{"formula": "rock-salt RbI", "sg": "Fm-3m", "case": "at 2 GPa", "expt.": "RbI (Fm-3m) at ambient pressure: electron mass = 0.72 m_e (polaron mass, cyclotron resonance)", "xc": "DFT-PBE", "m_e* [m₀]": 0.31}
{"formula": "ordered Mg0.5Zn0.5F2", "sg": "I41md, no. 109", "xc": "DFT-PBEsol", "m_e* [m₀]": 0.49}
{"formula": "NaNCO", "sg": "R3m, no. 160", "case": "at 5 GPa", "xc": "SCAN", "m_e* [m₀]": 0.60}
{"formula": "ZnO (zinc oxide)", "case": "+3.6% biaxial strain in the (0001) plane", "expt.": "unstrained ZnO (hexagonal, P63mc): electron mass = 0.27 m_e (300 K)", "xc": "PBE+D3(BJ)", "m_e* [m₀]": 0.16}
{"formula": "BAsO4", "sg": "I-4", "case": "on the lattice of BPO4", "xc": "DFT-PBEsol", "m_e* [m₀]": 0.63}
{"formula": "SrAlSiH", "sg": "P3m1, no. 156", "xc": "DFT (LDA)", "m_e* [m₀]": 0.24}
{"formula": "chalcopyrite AgGaTe2", "xc": "r2SCAN+rVV10", "m_e* [m₀]": 0.07}
{"formula": "ordered MgTe0.5Se0.5", "sg": "Cm, no. 8", "xc": "DFT-PBEsol", "m_e* [m₀]": 0.19}